Simulation summary

[vdW-DF-cx] As5Te7I in #1: theoretical largest spacing between adjacent energy levels near the Fermi level = 0.322 eV, theoretical energy gap between occupied and unoccupied states = 0.322 eV